{"compound": "Ba3YIr2O9", "space_group": "P-3m1", "method": "HSE", "calculated direct gap Eg^dir [eV]": 0.55}